| Compound | Space group | Case | Method | Remark | Result | lab value |
|---|---|---|---|---|---|---|
| tetragonal Li2Ca2AsP | No. 115 | - | GGA-PBEsol | doubtful | average electron effective mass 0.61 m0 | - |
| orthorhombic Au2SiSe3 | No. 44 | - | GGA-PBEsol | - | mean atomic volume 24 Å^3/atom | - |
| Ti2ZnSn | I-4m2 | - | GGA-PBEsol | - | D(E) averaged from about 0.2 eV below to about 0.2 eV above E_F 0.710 states/eV per atom; mean Fermi speed 2.032 10⁵ m/s; VRH shear modulus G 39.51 GPa; Young's modulus (Voigt–Reuss–Hill average) 106.5 GPa; elastic modulus C11 156.3 GPa; elastic modulus C12 149.2 GPa | - |
| tetragonal MgCdGe2As4 | No. 82 | +2% uniaxial strain along [100], other dimensions held | GGA-PBEsol | - | lowest zone-center optical phonon frequency (negative if imaginary) 52.17 cm^-1 | - |
| cubic LiScAuAl | No. 216 | - | QSGW | - | calculated band gap 0.7 eV | - |
| triclinic In2Ga4NP4As | No. 1 | -0.5% biaxial strain in the (100) plane | r2SCAN meta-GGA | - | mean atomic volume 20 Å^3/atom | - |
| tetragonal ordered Mg0.5Zn0.5O | No. 123 | +3% uniaxial strain along [110] | HSE06 hybrid DFT | - | calculated band gap 3.2 eV | Mg0.5Zn0.5O (alloy): band gap 4.5 eV (film) |
| Mg3Rh2Cu | P4/mmm | - | GGA-PBEsol | - | bulk modulus B 107 GPa | - |
| tetragonal Li2InGaTe4 | No. 121 | - | r2SCANh | - | calculated minimum direct band gap 1.708 eV | - |
| cubic MnIn | No. 221 | - | r2SCAN meta-GGA | not the ground state | D(E) averaged from about 0.4 eV below to about 0.4 eV above E_F 0.584 states/eV per atom; maximum phonon frequency at Γ (simulation cell) 163.4 cm^-1; highest spin magnetic moment among all atomic sites 4.150 Bohr magnetons | - |
| monoclinic TeSe2 | No. 5 | +1.6% uniaxial strain along [010] | SevenNet-l3i5+D3(BJ) (machine-learned potential) | doubtful: it relaxed to a cell whose proportions differ from the given one's by over 8% | lowest zone-center optical phonon frequency (negative if imaginary) 56.38 cm^-1 | - |
| Be2Zn3CdSe2Te4 | C2 | - | r2SCAN meta-GGA | - | static relative permittivity 10 | - |
| ZrWN | Imma | - | GGA-PBEsol | - | electron-phonon resistivity at 300 K 24 μΩ cm | - |
| Ga3PAsSb | Cm | on the lattice of Al3PAsSb | HSE06 hybrid DFT | - | calculated minimum direct band gap 1.089 eV | - |
| orthorhombic Mg2CdHgS2Se2 | No. 25 | - | r2SCAN meta-GGA | without LO-TO splitting | highest-frequency Γ mode without LO–TO splitting 336 cm^-1 | - |
| orthorhombic HOF | No. 19 | - | rVV10 | - | calculated minimum direct band gap 3.085 eV | - |